DFT results

## ZnSr2As2 (space group No. 59)
r2SCAN meta-GGA results
ρ_calc: 4.78 g cm⁻³
formation energy ΔEcp relative to the most competing phases: -61 meV atom⁻¹
E_coh: 3.31 eV per atom

## AlPt2KO6 (space group No. 12)
r2SCAN+rVV10 results
ρ_calc: 6.27 g cm⁻³
formation energy ΔEcp relative to the most competing phases: 12 meV atom⁻¹
E_coh: 4.96 eV per atom

## FeAg2O3 (space group No. 12)
PBE+U results
ρ_calc: 6.53 g cm⁻³
DOS at the Fermi level: 0.09 per eV per atom

## TaOsRb2O6 (space group No. 74)
r2SCAN+rVV10 results
ρ_calc: 7.18 g cm⁻³
formation energy ΔEcp relative to the most competing phases: 24 meV atom⁻¹
E_coh: 5.71 eV per atom

## Na2PtH6 (space group I4/mmm)
r2SCAN meta-GGA results
ρ_calc: 3.63 g cm⁻³
E_coh: 2.80 eV per atom

## RuGaO4 (space group No. 109)
r2SCAN+rVV10 results
ρ_calc: 6.35 g cm⁻³
formation energy ΔEcp relative to the most competing phases: 1 meV atom⁻¹
E_coh: 5.04 eV per atom

## TaRhSn (space group F-43m)
r2SCAN meta-GGA results
ρ_calc: 11.47 g cm⁻³
formation energy ΔEcp relative to the most competing phases: -112 meV atom⁻¹
E_coh: 6.08 eV per atom

## Ru3YB2 (space group No. 191)
DFT (PBE) results
ρ_calc: 8.65 g cm⁻³
formation energy ΔEcp relative to the most competing phases: -5 meV atom⁻¹
E_coh: 6.62 eV per atom
DOS at the Fermi level: 0.62 per eV per atom

## NbRuK2O6 (space group No. 74)
r2SCAN meta-GGA results
ρ_calc: 4.26 g cm⁻³
E_coh: 5.18 eV per atom

## InAlSiS4 (space group I-4)
r2SCAN meta-GGA results
ρ_calc: 2.76 g cm⁻³
E_coh: 4.08 eV per atom

## ZrPaN2 (space group No. 62)
r2SCAN meta-GGA results
ρ_calc: 10.52 g cm⁻³
formation energy ΔEcp relative to the most competing phases: 64 meV atom⁻¹
E_coh: 7.21 eV per atom
DOS at the Fermi level: 0.47 per eV per atom

## tetragonal YLiO2
r2SCAN meta-GGA results
ρ_calc: 4.16 g cm⁻³
formation energy ΔEcp relative to the most competing phases: 32 meV atom⁻¹
E_coh: 5.99 eV per atom
experiment: YLiO2 (phase not stated): density = 4.12 g/cm³

## Sr12O26 (space group No. 2)
r2SCAN meta-GGA results
ρ_calc: 4.36 g cm⁻³
formation energy ΔEcp relative to the most competing phases: 29 meV atom⁻¹
E_coh: 4.47 eV per atom

## Hf3Co4CuB2 (space group P4/mbm)
r2SCAN meta-GGA results
ρ_calc: 11.37 g cm⁻³
E_coh: 5.82 eV per atom
DOS at the Fermi level: 0.394 per eV per atom

## Bi2MnMgBa (space group No. 156)
r2SCAN meta-GGA results
ρ_calc: 6.31 g cm⁻³
formation energy ΔEcp relative to the most competing phases: 40 meV atom⁻¹
E_coh: 2.94 eV per atom

## ZnYLiAs2 (space group No. 156)
r2SCAN+rVV10 results
ρ_calc: 5.18 g cm⁻³
formation energy ΔEcp relative to the most competing phases: 33 meV atom⁻¹
E_coh: 3.82 eV per atom

## NiMnGe (space group No. 129)
r2SCAN meta-GGA results
ρ_calc: 7.66 g cm⁻³
E_coh: 4.21 eV per atom
DOS at the Fermi level: 0.28 per eV per atom

## Ti2Sb (space group No. 139)
r2SCAN meta-GGA results
ρ_calc: 6.36 g cm⁻³
formation energy ΔEcp relative to the most competing phases: -24 meV atom⁻¹
E_coh: 4.52 eV per atom
DOS at the Fermi level: 0.73 per eV per atom

## TlK4Cs2P3 (space group No. 1)
r2SCAN+rVV10 results
ρ_calc: 3.41 g cm⁻³
formation energy ΔEcp relative to the most competing phases: 44 meV atom⁻¹
E_coh: 2.21 eV per atom

## ZnLiPS4 (space group No. 82)
DFT (PBE) results
ρ_calc: 2.50 g cm⁻³
formation energy ΔEcp relative to the most competing phases: -9 meV atom⁻¹
E_coh: 3.31 eV per atom

## Fe7Rh9 (space group Pm-3m)
r2SCAN meta-GGA results
ρ_calc: 10.09 g cm⁻³
formation energy ΔEcp relative to the most competing phases: 39 meV atom⁻¹
E_coh: 5.27 eV per atom
DOS at the Fermi level: 0.53 per eV per atom

## CuPO3 (space group No. 155)
DFT (PBE) results
ρ_calc: 1.26 g cm⁻³
formation energy ΔEcp relative to the most competing phases: 42 meV atom⁻¹
E_coh: 4.81 eV per atom

## Si2H5O2Cl (space group No. 1)
r2SCAN+D4 results
ρ_calc: 1.55 g cm⁻³
formation energy ΔEcp relative to the most competing phases: 131 meV atom⁻¹

## SrLi2Sb2 (space group No. 129)
r2SCAN+rVV10 results
ρ_calc: 4.65 g cm⁻³
formation energy ΔEcp relative to the most competing phases: 22 meV atom⁻¹
E_coh: 3.03 eV per atom
DOS at the Fermi level: 0.26 per eV per atom